r2SCAN+rVV10 run on C9H13Cl3N2O (P-1) finished: density-of-states mass of conduction electrons = 10 mₑ, effective density of states in the conduction band at 300 K = 8.5e+20 cm^-3, E_CB2 − E_CB1 = 0.01 eV, valence-band density-of-states effective mass = 19 mₑ, hole effective density of states (Nv) at 300 K = 2e+21 cm^-3, energy separation between the two highest valence bands = 0.00 eV
DFT (r2SCAN) run on InSn3 (P21/m, No. 11) finished: ħω_p (intraband, unscreened) = 6.43 eV, smallest eigenvalue of the unscreened plasma frequency tensor = 5.66 eV, lowest volume plasmon energy E_p = 12.57 eV, −ε_1/ε_2 at 633 nm = 1.2, opaque-surface solar absorptance α_sol = 18 %, visible light transmittance of a 10 nm film = 12 %
DFT (r2SCAN) run on ScGe (Pnma) finished: bulk modulus B = 98 GPa
r2SCAN+rVV10 run on Ba2FeSbSe5 (Pnma, No. 62) finished: stiffness matrix element C44 = 28.3 GPa, stiffness matrix element C55 = 15.2 GPa, stiffness matrix element C66 = 14.7 GPa
r2SCAN+U run on ZnMn3O(PO4)3 (P21/m, No. 11) finished: volume per atom = 12.0 Å^3/atom
DFT (r2SCAN) run on Na2Cm2Ti3O10 (I4/mmm, No. 139) finished: volume per atom = 12.2 Å^3/atom
DFT (r2SCAN) run on ordered BaZn2In0.5Al1.5 (P-4m2, No. 115) finished: ε′(633 nm) = -2.5, optical dielectric constant (imaginary part, 633 nm) = 20
r2SCAN shifted to the HSE06 gap run on ordered Ba0.5Sr0.5La2O4 (Pmc21, No. 26) finished: refractive index n along [100] at λ = 589 nm = 2.04, refractive index along the b axis at 589 nm = 2.03, refractive index n_c at 589 nm = 2.01
DFT (r2SCAN) run on PdPt4Se8 (R-3m) finished: plasma frequency ω_p = 2.72 eV, rms electron group velocity at E_F = 6.50 ×10⁵ m/s, interconnect figure of merit ρλ = 45.7 ×10⁻¹⁶ Ω m², minimum unscreened plasma frequency = 2.23 eV, maximum plasma frequency = 2.93 eV, ρ × λ (best axis) = 40.1 ×10⁻¹⁶ Ω m²
DFT (r2SCAN) run on Pd2CuAu2 (C2/m) finished: bulk modulus B = 167 GPa
r2SCAN+rVV10 run on C15H13NO7S (P-1, No. 2) finished: energy separation between the two highest valence bands = 0.07 eV
r2SCAN+rVV10 run on Rb6MgCl8 (Fm-3m, No. 225) finished: mean atoms-in-molecules (AIM) charge on Rb = 0.86 e, mean atoms-in-molecules (AIM) charge on Mg = 1.75 e, mean atoms-in-molecules (AIM) charge on Cl = -0.86 e